Calculated properties

When HfO$_{2}$, tetragonal, S.G. P42/nmc, 3.12% of cation sites occupied by Ti (fully relaxed Hf$_{31}$TiO$_{64}$ supercell, one special quasi-random structure) is calculated with r²SCAN (remark: the same calculation in r2SCAN+rVV10 missed its lab check), the energy referenced to the polar Pca21 structure is 72.9 meV per formula unit.

When a freestanding 1.12-nm-thick (10$\bar{1}$0)-oriented thin film of molybdenum phosphide MoP in P$\bar{6}$m2 (8 atomic planes, asymmetric terminations, P-terminated upper surface with an ordered array of 9.7 Cl adatoms per nm², 300 K, current parallel to [1$\bar{2}$10]) is calculated with RPBE on rescaled r2SCAN geometries (remark: not checked against measurements; the adsorbed atoms are so close that they probably repel and overlap), the ballistic conductance per unit width for a Fermi level shift of -0.2 eV is 8.42 G₀/nm, the ballistic conductance per unit width for a Fermi level shift of -0.1 eV is 7.97 G₀/nm, the ballistic conductance per unit width for a Fermi level shift of +0.1 eV is 7.85 G₀/nm and the ballistic conductance per unit width for a Fermi level shift of +0.2 eV is 8.00 G₀/nm.